r²SCAN ΔSCF on r²SCAN+rVV10 geometries run on amorphous SiO2 after drying, with 1.4 free OH/nm² and exposed, strained Si centers, N atom (bonded to 3 C, and to Si of the surface) of intact adsorbed NEt3, adsorbate coverage of 0.69 per nm² (remark: not checked against measurements; one small patch, and a learned potential made the glass; the surface is metastable, as it has a lower form) finished: core-level N 1s binding-energy shift (relative to N bonded to 3 C in gaseous NEt3) = 2.45 eV, initial-state part of the N 1s shift (relative to N bonded to 3 C in gaseous NEt3) = 3.55 eV, final-state (screening) part of the N 1s shift (relative to N bonded to 3 C in gaseous NEt3) = -1.10 eV
PBEsol ΔSCF on r²SCAN geometries run on beta-Si3N4 (space group P63/m), interstitial N, charge -1, on the N site with 3 Si at 1.73 to 1.74 Å, atom: N with 1 N at 1.54 Å and 3 Si at 1.70 to 2.15 Å, part of the defect (remark: such values missed their lab check) finished: N 1s XPS chemical shift vs. the mean of all nitrogen sites in the defect-free crystal = -0.71 eV